Calculated properties

r²SCAN+rVV10 gives glassy Si₂₃.₉B₁₁.₃O₆₄.₈ (remark: a learned potential made the glass) a harmonic heat capacity (100 K) of 0.279 J/(g K), a harmonic heat capacity (150 K) of 0.429 J/(g K), a harmonic heat capacity (200 K) of 0.558 J/(g K), a harmonic heat capacity (250 K) of 0.670 J/(g K), a harmonic heat capacity (300 K) of 0.767 J/(g K) and a harmonic heat capacity (400 K) of 0.920 J/(g K).
r²SCAN+rVV10 predicts that glassy Al₁₉.₆Mg₁₀.₅Si₈.₂B₇.₃O₂₈.₈N₂₅.₆ (remark: a learned potential made the glass) has a harmonic heat capacity (100 K) of 0.234 J/(g K), a harmonic heat capacity (150 K) of 0.410 J/(g K), a harmonic heat capacity (200 K) of 0.565 J/(g K), a harmonic heat capacity (250 K) of 0.694 J/(g K), a harmonic heat capacity (300 K) of 0.799 J/(g K) and a harmonic heat capacity (400 K) of 0.951 J/(g K).
r²SCAN+rVV10 gives glassy Hf₂₅.₆Si₉O₅₈.₃N₇.₂ (remark: a learned potential made the glass) a harmonic heat capacity (500 K) of 0.368 J/(g K) and a harmonic heat capacity (600 K) of 0.383 J/(g K).
r²SCAN predicts that melt-quenched amorphous iron-tungsten-phosphorus (75 at.% Fe, 7 at.% W and 18 at.% P) (remark: a learned potential made the glass) has a harmonic heat capacity (100 K) of 0.216 J/(g K), a harmonic heat capacity (150 K) of 0.295 J/(g K), a harmonic heat capacity (200 K) of 0.337 J/(g K), a harmonic heat capacity (250 K) of 0.361 J/(g K), a harmonic heat capacity (300 K) of 0.376 J/(g K) and a harmonic heat capacity (400 K) of 0.391 J/(g K).
r²SCAN+rVV10 predicts that glassy Hf₁₉.₅Si₁₂Sr₂.₇O₆₅.₈ (remark: a learned potential made the glass) has a harmonic heat capacity (100 K) of 0.142 J/(g K), a harmonic heat capacity (150 K) of 0.211 J/(g K), a harmonic heat capacity (200 K) of 0.266 J/(g K), a harmonic heat capacity (250 K) of 0.309 J/(g K), a harmonic heat capacity (300 K) of 0.343 J/(g K) and a harmonic heat capacity (400 K) of 0.389 J/(g K).
r²SCAN+rVV10 predicts that glassy germanium-arsenic-antimony-selenium (28 at.% Ge, 26 at.% As, 15 at.% Sb and 31 at.% Se) (remark: a learned potential made the glass) has a harmonic heat capacity (500 K) of 0.297 J/(g K) and a harmonic heat capacity (600 K) of 0.298 J/(g K).
r²SCAN+rVV10 predicts that glassy Si₃₂.₂Ca₁.₇O₆₆.₁ (remark: a learned potential made the glass) has a harmonic heat capacity (500 K) of 0.963 J/(g K) and a harmonic heat capacity (600 K) of 1.03 J/(g K).
r²SCAN+rVV10 predicts that amorphous Si87Mg13 oxynitride with 66% N (remark: a learned potential made the glass) has a harmonic heat capacity (100 K) of 0.198 J/(g K), a harmonic heat capacity (150 K) of 0.355 J/(g K), a harmonic heat capacity (200 K) of 0.497 J/(g K), a harmonic heat capacity (250 K) of 0.618 J/(g K), a harmonic heat capacity (300 K) of 0.720 J/(g K) and a harmonic heat capacity (400 K) of 0.872 J/(g K).